DFT results

At the r2SCAN+rVV10 level, a surface Mo atom (bonded to 2 H and 10 Mo, and to As of the adsorbate; 0.1 Å above the adsorbate-free surface's top heavy atom) beside reacted AsH3 (split into As (on Mo) and 3 × H (on Mo)) on clean (110) surface of molybdenum (coverage 0.89 × 10¹⁴ cm⁻²) (remark: other products may be lower) shows a bond length d(Mo-H) of 2.02 Å, a length of the shortest molybdenum–molybdenum bond of 2.74 Å, a longest Mo–Mo bond length of 3.20 Å and a Mo(surface)-As(adsorbate) bond distance of 2.82 Å.